Q: What does PBEsol give for a (110)-oriented surface of roquesite (copper indium sulfide) (5.8 Å thick layer)?
A: The E_vac − E_VBM is 5.21 eV.
When CuInS2 (I-42d) is measured, the ionisation energy is 5.05 eV.

Task: estimate the PBEsol result for substitutional Co on the Ni site (Co_{Ni}) in marcasite-type nickel diarsenide (substitution level 1/8).
Answer: D(E) averaged from about 0.4 eV below to about 0.4 eV above E_F 0.348 states/eV per atom

Task: estimate the r²SCAN+rVV10 result for substitutional N on the O site (N_{O}) (next to 1 Cd and 3 Sn) in CdSn₂O₃ [#12] (substitution level 1/18) (remark: doubtful: it includes the strain energy of another functional's geometry).
Answer: energy of substitution 3.67 eV

Q: What does PBEsol give for Ta₂NbN₃ [#189]?
A: The cell parameter a is 5.187 Å, the length of lattice vector c is 5.793 Å, the ρ is 12.22 g/cm³, the average nearest-neighbor distance ⟨d_NN⟩ is 2.075 Å and the average nearest-neighbor distance around Ta (CN = 3) is 2.092 Å.

Task: estimate the PBEsol+D3 result for an atomically thin sheet of 4H-tin disulfide (layer count 1).
Answer: m_e* 0.35 m₀

Task: estimate the r²SCAN result for a (001) film of YNi (about 11 Å thick, with Cr for the outermost Ni).
Answer: net magnetization 0.54 Bohr magnetons per atom

Task: estimate the PBE+D3(BJ) result for substitutional Br on the Se site (Br_{Se}) (next to 3 W) in WMoSe₂Te₂ [#156] (substitution level 1/8).
Answer: cell parameter a 3.380 Å, length of lattice vector c 13.23 Å, average nearest-neighbor distance at the 3-coordinate dopant site 2.620 Å and relative change in volume per atom -0.211 %

Q: What does PBE give for a neutral vacancy on the O sublattice (V_{O}) (2-fold site) in HfSnSiGeO₈ [#119] (24-atom supercell, referenced to the pure elements) (remark: doubtful: it includes the strain energy of another functional's geometry)?
A: The defect formation energy is 5.27 eV.

Task: estimate the LDA result for a slab model of the (110) surface of ScVSi₄ (ca. 8 Å thick, in the ordered crystal's own setting, outermost Sc sites occupied by Mg) (remark: doubtful: the cells may differ in a second way, such as a distortion that only some of them made, so their differences needn't come from the stated change).
Answer: vacuum work function 4.63 eV

Q: What does r²SCAN+rVV10 give for the neutral Ca self-interstitial (Caᵢ) in α-calcium fluoride (24-atom simulation cell)?
A: The calculated maximum bandgap in the neighbourhood of the Fermi energy is 7.303 eV and the calculated energy gap between occupied and unoccupied states is 0.895 eV.
In the lab, undoped CaF2 (Fm-3m) shows a band gap of 12.0 eV (approximate value).

Q: What does PBE give for substitutional Ga on the Ni site (Ga_{Ni}) in ZnNi₃O₄ [#166] (substitution level 1/12) (remark: doubtful: it includes the strain energy of another functional's geometry)?
A: The energy of substitution is -1.14 eV.

Task: estimate the optB88-vdW result for Cd₃F₂Br₃Cl [#42].
Answer: m_e* 0.28 m₀

Task: estimate the LDA result for a neutral vacancy on the Ge sublattice (V_{Ge}) in ordered Si₀.₅Ge₀.₅O₂ [#65] (biaxial ε_∥ = -2.25% on (001) ≡ {001}_tet, 24 atoms/cell) (remark: doubtful: the moment doesn't fit the electron count, so bands are partly filled on this k-mesh).
Answer: calculated maximum bandgap in the neighbourhood of the Fermi energy 3.600 eV and calculated energy gap between occupied and unoccupied states 0.000 eV

Q: What does r²SCAN+rVV10 give for a PtSn₄(110) slab [#68] (11.2 Å thick layer)?
A: The D(E) averaged from about 0.2 eV below to about 0.2 eV above E_F is 0.379 states/eV per atom.

Q: What does PBEsol give for a NiCuAl₂(110) slab [#123] (4.1 Å thick layer)?
A: The D(E) averaged from about 0.2 eV below to about 0.2 eV above E_F is 0.368 states/eV per atom.

Task: estimate the LDA result for an atomically thin sheet of TaSn₂S₅Se [#8] (layer count 1).
Answer: vacuum work function 6.03 eV

Q: What does PBE give for substitutional Si on the P site (Si_{P}) (site 3 of 4) in SnGeP₄O₁₄ [#1] (12.5% Si substitution)?
A: The cell parameter a is 5.026 Å, the b-axis length is 6.852 Å, the length of lattice vector c is 8.532 Å, the average nearest-neighbor distance at the 4-coordinate dopant site is 1.628 Å and the relative change in volume per atom is 1.899 %.

Q: What does HSE06 give for a Ba₅P₄(100) slab [#62] (8.3 Å thick layer)?
A: The electron affinity is 1.37 eV.

Task: estimate the PBEsol result for a magnesium metagermanate ilmenite(112̄0) slab (9.9 Å thick layer).
Answer: specific surface energy 1.52 J/m^2

Task: estimate the WC result for rock-salt silver chloride [#225].
Answer: calculated maximum bandgap in the neighbourhood of the Fermi energy 0.686 eV and calculated energy gap between occupied and unoccupied states 0.686 eV
In experiments on AgCl (Fm-3m), the band gap is 3.2 eV (indirect).

Task: estimate the PET-OMat-S (machine-learned potential) result for substitutional As on the Te site (As_{Te}) (next to 1 Cd and 3 Hg) in CdHg₂Te₃ [#156] (substitution level 1/12).
Answer: energy of substitution 0.90 eV

Q: What does PBE give for a rock-salt gallium nitride(001) slab [#225] (8.5 Å thick layer)?
A: The electron affinity is 4.45 eV.
Measurements on GaN (P63mc) find an electron affinity of 4.1 eV (n-type).

Q: What does PBE give for a neutral vacancy on the Ga sublattice (V_{Ga}) (site 1 of 2) in In₂GaN₃ [#156] (36-atom simulation cell)?
A: The calculated energy gap between occupied and unoccupied states is 0.000 eV.

Q: What does PBE give for CoPt₂NiSi₄ [#6] (at a (001) biaxial strain of +0.5%, indices referred to the ordered structure's axes)?
A: The cell parameter a is 5.400 Å, the b-axis length is 3.445 Å and the length of lattice vector c is 5.880 Å.

Q: What does PBE give for an atomically thin sheet of MnFeSe₂ [#115] (N = 2 layers)?
A: The D(E) averaged from about 0.2 eV below to about 0.2 eV above E_F is 0.881 states/eV per atom, the near-E_F spin polarization is 9.54 % and the highest spin moment of any atom is 1.843 Bohr magnetons.

Task: estimate the r²SCAN result for a neutral vacancy on the Zr sublattice (V_{Zr}) (site 2 of 3) in Zr₄CN₃ [#123] (biaxially strained by +2.4% in the (001) plane, cell of 32 atoms).
Answer: D(E) averaged from about 0.4 eV below to about 0.4 eV above E_F 0.252 states/eV per atom

Task: estimate the HSE06 result for a Sn₃SSeTe(112̄0) slab [#156] (8.5 Å thick layer).
Answer: E_vac − E_VBM 4.81 eV

Q: What does LDA give for a neutral vacancy on the C sublattice (V_{C}) in Nb₃CN₂ [#155] (24-atom simulation cell)?
A: The mean outward NN displacement Δr around the defect is 0.016 Å and the maximum displacement of a host atom from its unrelaxed position is 0.022 Å.

Task: estimate the SevenNet-l3i5 (machine-learned potential) result for substitutional N on the O site (N_{O}) (site 3 of 3) in ordered Mg₀.₈Zn₀.₂O [#166] (substitution level 1/20).
Answer: energy of substitution 4.45 eV

Task: estimate the PBE result for ordered W₀.₅Mo₀.₅Si₂ [#67].
Answer: D(E) averaged from about 0.4 eV below to about 0.4 eV above E_F 0.129 states/eV per atom

Q: What does PBE give for a trigonal tellurium(0001) slab (7.9 Å thick layer)?
A: The vacuum work function is 4.59 eV.
As measured, Te (P3121) has a work function of 4.98 eV.

Task: estimate the r²SCAN result for defect chalcopyrite zinc gallium telluride.
Answer: ΔE_f -0.47 eV/atom